Calculations on EtOH adsorbed on bare Ni(100) (coverage 1.04 per nm², intact) with r²SCAN+rVV10 yield a min. d(O–Ni), adsorbate O to surface Ni of 2.11 angstrom, a largest C-O bond length change upon adsorption of 0.043 angstrom and a largest O-H bond length change upon adsorption of 0.013 angstrom.